First-principles data

We ran r²SCAN+rVV10 on the body-centered cubic Mo(110)/monoclinic Nb6C5(110) interface and found that its work of separation is 4.48 J/m², its shortest distance across is 2.15 Å and its contact potential is 1.20 eV. We ran r²SCAN+rVV10 with HSE06 band edges on a face-centered cubic Au(111) contact on orthorhombic Rb2Se3(110) (remark: this method failed a lab check: a barrier's change between two metals on one substrate) and found that its electron barrier is 0.643 eV and its hole barrier is 0.901 eV. When the cubic TiN(100)/rhombohedral KPrTe2(10-14) interface is calculated with r²SCAN+rVV10, the shortest distance across is 2.81 Å and the interface dipole is -0.523 eV. When P-3m1 CaI2(0001) on P63/mmc BaAgP(11-20), fit 2 is calculated with r²SCAN+rVV10, the work of separation is 0.290 J/m², the shortest distance across is 3.84 Å and the interface dipole is -0.186 eV. We ran r²SCAN+rVV10 on monolayer MoSe2 on Sn(101) and found that its unrelaxed work of separation is 0.389 J/m², its spacing is 3.09 Å, its work function of the contact is 4.36 eV and its change of vacuum level on adding the sheet is 0.237 eV. We ran r²SCAN+rVV10 with HSE06 band edges on Fm-3m Na2O(110) on P63mc ZnO(11-20), fit 3 and found that its valence offset (film less substrate) is 0.952 eV and its conduction offset (film less substrate) is 2.02 eV. We ran DFT (r2SCAN) on Cu3Ga (P63/mmc) and found that its volume is 12.1 Å³ per atom. When the orthorhombic SrCO3(100)/trigonal HfSe2(0001) interface is calculated with r²SCAN+rVV10, the work of separation is 0.250 J/m², the shortest distance across is 2.97 Å and the interface dipole is 0.124 eV.